Calculated properties

When a sheet of Nb2WS6 in C2/m (2 layers) is calculated with HSE06+D3(BJ), the work function is 5.7 eV. When a (1 0 0)-oriented Pd6ZnSi surface in I4/mmm (8.1 Å thick film) is calculated with GGA-PBEsol, the work function is 5.0 eV. We ran SG4 on As on the S site (AsS) in a sheet of HfZr2S3Se3 (site fraction 1/12) and found that its work function is 5.8 eV. When a (1 0 0)-oriented Co3Pt4Ni surface in I4/mmm (3.8 Å thick film) is calculated with GGA-PBEsol, the work function is 5.4 eV. We ran r2SCAN+SOC on a (0 0 1)-oriented SrIrIn2 surface in Cmcm (8.0 Å thick film) and found that its work function is 3.8 eV. When Bi substituting for Se (next to 3 Ga) in a sheet of GaAlSe2 (12.5% Bi) is calculated with N12 (remark: doubtful), the work function is 4.6 eV. We ran r2SCAN+rVV10 on a (10-11)-oriented Ti6Ni7 surface in R-3m (12.1 Å thick film) and found that its work function is 4.1 eV. When the (100) surface of Sr2NiH5 in I4mm (10.3 Å film) is calculated with GGA-PBEsol, the work function is 2.3 eV. We ran GGA-PBEsol on a (0 0 1)-oriented Ca2W2N5 surface in C2/m (11.4 Å thick film) and found that its work function is 2.9 eV. When a (1 1 0)-oriented W4Mo4Cr surface in Fmmm (8.0 Å thick film) is calculated with vdW-DF2, the work function is 4.4 eV. When the (101) surface of LaY5Al4 in P4/mmm (10.5 Å film) is calculated with optB88-vdW, the work function is 3.7 eV. When a (0 0 1)-oriented WPt2 surface in Cmcm (6.8 Å thick film) is calculated with HSE03, the work function is 5.3 eV.